First-principles data

We ran r2SCAN ΔSCF on P on Ga's site in zinc-blende GaP in F-43m (charge +2, atom: P with 4 P at 2.24 Å, part of the defect) (remark: such values missed their lab check, which had only other elements) and found that its P 2p initial-state CLS vs. defect-free bulk is 3.63 eV.